Simulation summary

* Pd<sub>2</sub>Si (P-62m, no. 189), diffusion of interstitial O, in the fastest direction, along [001], under 1 bar each of H2O and H2, as if the solution stayed dilute and no compound formed: r2SCAN+rVV10 + harmonic transition-state theory on rescaled r2SCAN geometries and vibrations (remark: not checked against measurements; one saddle of the network is mostly a move of host atoms, with an assumed prefactor; reaching this path from the most stable site may cost more) log10 of the permeability in atoms/(m s) (100 °C) -17.1, log10 of the permeability in atoms/(m s) (400 °C) -0.3, log10 of the permeability in atoms/(m s) (800 °C) 7.7
* AuAl2 (Fm-3m), O migration by the interstitial mechanism, under 1 bar of O2, as if the solution stayed dilute and no compound formed: r2SCAN + harmonic transition-state theory (remark: not checked against measurements; beyond the dilute limit, so only a formal value) log10 of the permeability in atoms/(m s) (100 °C) 39.0, log10 of the permeability in atoms/(m s) (400 °C) 29.6, log10 of the permeability in atoms/(m s) (800 °C) 25.3
* Ir (Fm-3m), F migration by the interstitial mechanism, under 1 bar each of HF and H2, as if the solution stayed dilute and no compound formed: r2SCAN + harmonic transition-state theory (remark: not checked against measurements) log10 of the permeability in atoms/(m s) (100 °C) -95.6, log10 of the permeability in atoms/(m s) (400 °C) -44.9, log10 of the permeability in atoms/(m s) (800 °C) -21.4
* Cu (Fm-3m), Cl migration by the interstitial mechanism, under 1 bar of Cl2, as if the solution stayed dilute and no compound formed: r2SCAN+rVV10 + harmonic transition-state theory on rescaled r2SCAN geometries and vibrations (remark: not checked against measurements; the small cell strains the interstitial, raising its energy; the small cell strains the saddle, raising its energy) log10 of the permeability in atoms/(m s) (100 °C) -42.9, log10 of the permeability in atoms/(m s) (400 °C) -15.8, log10 of the permeability in atoms/(m s) (800 °C) -3.3
* Os (P6<sub>3</sub>/mmc, no. 194), diffusion of interstitial H, no tunneling, in the fastest direction, along [001], under 1 bar of H2, as if the solution stayed dilute and no compound formed: RPBE + harmonic transition-state theory on rescaled r2SCAN geometries and vibrations (remark: the same calculation in r2SCAN missed its lab check on activation energies) log10 of the permeability in atoms/(m s) (100 °C) -1.2, log10 of the permeability in atoms/(m s) (400 °C) 7.9, log10 of the permeability in atoms/(m s) (800 °C) 12.1
* W<sub>2</sub>C (P-31m, no. 162), diffusion of interstitial H, no tunneling, in the fastest direction, within the (001) plane, under 1 bar of H2, as if the solution stayed dilute and no compound formed: PBEsol + harmonic transition-state theory on rescaled r2SCAN geometries and vibrations (remark: not checked against measurements; reaching this path from the most stable site may cost more) log10 of the permeability in atoms/(m s) (100 °C) 7.5, log10 of the permeability in atoms/(m s) (400 °C) 12.5, log10 of the permeability in atoms/(m s) (800 °C) 14.9
* Rh (Fm-3m, no. 225), diffusion of interstitial F, under 1 bar each of HF and H2, as if the solution stayed dilute and no compound formed: PBEsol + harmonic transition-state theory on rescaled r2SCAN geometries and vibrations (remark: not checked against measurements) log10 of the permeability in atoms/(m s) (100 °C) -74.4, log10 of the permeability in atoms/(m s) (400 °C) -33.5, log10 of the permeability in atoms/(m s) (800 °C) -14.4
* Mo<sub>3</sub>Al (Pm-3n, no. 223), diffusion of interstitial Cl, under 1 bar each of HCl and H2, as if the solution stayed dilute and no compound formed: r2SCAN + harmonic transition-state theory (remark: not checked against measurements) log10 of the permeability in atoms/(m s) (100 °C) -86.9, log10 of the permeability in atoms/(m s) (400 °C) -40.6, log10 of the permeability in atoms/(m s) (800 °C) -19.0
* CoAl (Pm-3m, no. 221), diffusion of interstitial S, under 1 bar each of H2S and H2, as if the solution stayed dilute and no compound formed: RPBE + harmonic transition-state theory on rescaled r2SCAN geometries and vibrations (remark: not checked against measurements; run without spin, though r2SCAN would give the crystal moments; the small cell strains the interstitial, raising its energy; the small cell strains the saddle, raising its energy) log10 of the permeability in atoms/(m s) (100 °C) -60.7, log10 of the permeability in atoms/(m s) (400 °C) -24.8, log10 of the permeability in atoms/(m s) (800 °C) -8.1
* Al (Fm-3m, no. 225), diffusion of interstitial H, no tunneling, under 1 bar of H2, as if the solution stayed dilute and no compound formed: RPBE + harmonic transition-state theory on rescaled r2SCAN geometries and vibrations (remark: the same calculation in r2SCAN missed its lab check on activation energies) log10 of the permeability in atoms/(m s) (100 °C) 4.6, log10 of the permeability in atoms/(m s) (400 °C) 11.2, log10 of the permeability in atoms/(m s) (800 °C) 14.3
* Al3Sc (Pm-3m), P migration by the interstitial mechanism, under 1 bar of P2, as if the solution stayed dilute and no compound formed: r2SCAN+rVV10 + harmonic transition-state theory on rescaled r2SCAN geometries and vibrations (remark: not checked against measurements) log10 of the permeability in atoms/(m s) (100 °C) -18.6, log10 of the permeability in atoms/(m s) (400 °C) -2.3, log10 of the permeability in atoms/(m s) (800 °C) 5.2
* IrSi (Pnma, no. 62), diffusion of interstitial O, in the fastest direction, along [010], under 1 bar each of H2O and H2, as if the solution stayed dilute and no compound formed: r2SCAN + harmonic transition-state theory (remark: not checked against measurements; one hop wasn't confirmed by a DFT saddle, so a barrier may be higher) log10 of the permeability in atoms/(m s) (100 °C) -17.0, log10 of the permeability in atoms/(m s) (400 °C) -0.6, log10 of the permeability in atoms/(m s) (800 °C) 7.2
* RuAl (Pm-3m, no. 221), diffusion of interstitial H, no tunneling, under 1 bar of H2, as if the solution stayed dilute and no compound formed: PBEsol + harmonic transition-state theory on rescaled r2SCAN geometries and vibrations (remark: not checked against measurements) log10 of the permeability in atoms/(m s) (100 °C) 13.7, log10 of the permeability in atoms/(m s) (400 °C) 16.3, log10 of the permeability in atoms/(m s) (800 °C) 17.4
* RuTi (Pm-3m, no. 221), diffusion of interstitial H, no tunneling, under 1 bar of H2, as if the solution stayed dilute and no compound formed: r2SCAN + harmonic transition-state theory (remark: not checked against measurements) log10 of the permeability in atoms/(m s) (100 °C) 7.2, log10 of the permeability in atoms/(m s) (400 °C) 12.7, log10 of the permeability in atoms/(m s) (800 °C) 15.2
* Ni (Fm-3m, no. 225), diffusion of interstitial O, ferromagnetic, under 1 bar of O2, as if the solution stayed dilute and no compound formed: PBEsol + harmonic transition-state theory on rescaled RPBE geometries and vibrations (remark: the same calculation in RPBE missed its lab check on diffusivities) log10 of the permeability in atoms/(m s) (100 °C) 0.5, log10 of the permeability in atoms/(m s) (400 °C) 8.3, log10 of the permeability in atoms/(m s) (800 °C) 11.9
* Mo (Im-3m, no. 229), diffusion of interstitial He, under 1 bar of He, as if the solution stayed dilute and no compound formed: r2SCAN+rVV10 + harmonic transition-state theory on rescaled r2SCAN geometries and vibrations (remark: not checked against measurements; rough, as the barrier is comparable to kT) log10 of the permeability in atoms/(m s) (100 °C) -58.3, log10 of the permeability in atoms/(m s) (400 °C) -25.0, log10 of the permeability in atoms/(m s) (800 °C) -9.6
* Ta<sub>2</sub>AlC (P6<sub>3</sub>/mmc, no. 194), diffusion of interstitial H, no tunneling, in the fastest direction, within the (001) plane, under 1 bar of H2, as if the solution stayed dilute and no compound formed: RPBE + harmonic transition-state theory on rescaled r2SCAN geometries and vibrations (remark: not checked against measurements) log10 of the permeability in atoms/(m s) (100 °C) 5.7, log10 of the permeability in atoms/(m s) (400 °C) 11.6, log10 of the permeability in atoms/(m s) (800 °C) 14.4
* TiAl (P4/mmm, no. 123), diffusion of interstitial C, in the fastest direction, within the (001) plane, under 1 bar each of CH4 and H2, as if the solution stayed dilute and no compound formed: RPBE + harmonic transition-state theory on rescaled r2SCAN geometries and vibrations (remark: not checked against measurements; run without spin, though r2SCAN would give the crystal moments; reaching this path from the most stable site may cost more; beyond the dilute limit, so only a formal value) log10 of the permeability in atoms/(m s) (100 °C) -9.3, log10 of the permeability in atoms/(m s) (400 °C) 7.3, log10 of the permeability in atoms/(m s) (800 °C) 15.4
* Ru (P6<sub>3</sub>/mmc, no. 194), diffusion of interstitial N, in the fastest direction, along [001], under 1 bar of N2, as if the solution stayed dilute and no compound formed: r2SCAN + harmonic transition-state theory (remark: this method missed its lab check on diffusivities) log10 of the permeability in atoms/(m s) (100 °C) -20.6, log10 of the permeability in atoms/(m s) (400 °C) -3.4, log10 of the permeability in atoms/(m s) (800 °C) 4.6
* CuAl<sub>2</sub> (I4/mcm, no. 140), diffusion of interstitial N, in the fastest direction, along [001], under 1 bar each of NH3 and H2, as if the solution stayed dilute and no compound formed: r2SCAN+rVV10 + harmonic transition-state theory on rescaled r2SCAN geometries and vibrations (remark: not checked against measurements; beyond the dilute limit, so only a formal value) log10 of the permeability in atoms/(m s) (100 °C) 11.8, log10 of the permeability in atoms/(m s) (400 °C) 17.2, log10 of the permeability in atoms/(m s) (800 °C) 19.8
* TiSi<sub>2</sub> (Fddd, no. 70), diffusion of interstitial P, at rest P takes a site of Si and pushes that atom out, with a the shortest axis and c the longest, in the fastest direction, along [100], under 1 bar each of PH3 and H2, as if the solution stayed dilute and no compound formed: r2SCAN + harmonic transition-state theory (remark: not checked against measurements; a lower, broken-up form of the interstitial isn't counted; one saddle of the network is mostly a move of host atoms, with an assumed prefactor; an unconverged hop may be higher) log10 of the permeability in atoms/(m s) (100 °C) -9.4, log10 of the permeability in atoms/(m s) (400 °C) 4.7, log10 of the permeability in atoms/(m s) (800 °C) 11.3
* OsAl (Pm-3m, no. 221), diffusion of interstitial F, under 1 bar of F2, as if the solution stayed dilute and no compound formed: r2SCAN+rVV10 + harmonic transition-state theory on rescaled r2SCAN geometries and vibrations (remark: not checked against measurements) log10 of the permeability in atoms/(m s) (100 °C) -2.8, log10 of the permeability in atoms/(m s) (400 °C) 6.6, log10 of the permeability in atoms/(m s) (800 °C) 11.0
* TiB<sub>2</sub> (P6/mmm, no. 191), diffusion of interstitial O, in the fastest direction, within the (001) plane, under 1 bar of O2, as if the solution stayed dilute and no compound formed: RPBE + harmonic transition-state theory on rescaled r2SCAN geometries and vibrations (remark: not checked against measurements) log10 of the permeability in atoms/(m s) (100 °C) -30.8, log10 of the permeability in atoms/(m s) (400 °C) -9.4, log10 of the permeability in atoms/(m s) (800 °C) 0.6
* PtAl<sub>2</sub> (Fm-3m, no. 225), diffusion of interstitial N, under 1 bar each of NH3 and H2, as if the solution stayed dilute and no compound formed: PBEsol + harmonic transition-state theory on rescaled r2SCAN geometries and vibrations (remark: not checked against measurements; a lower, broken-up form of the interstitial isn't counted) log10 of the permeability in atoms/(m s) (100 °C) -9.7, log10 of the permeability in atoms/(m s) (400 °C) 5.4, log10 of the permeability in atoms/(m s) (800 °C) 12.6
* TaN (P-6m2, no. 187), diffusion of interstitial F, in the fastest direction, along [001], under 1 bar of F2, as if the solution stayed dilute and no compound formed: r2SCAN+rVV10 + harmonic transition-state theory on rescaled r2SCAN geometries and vibrations (remark: not checked against measurements; a lower path may have been missed) log10 of the permeability in atoms/(m s) (100 °C) -45.0, log10 of the permeability in atoms/(m s) (400 °C) -17.0, log10 of the permeability in atoms/(m s) (800 °C) -4.0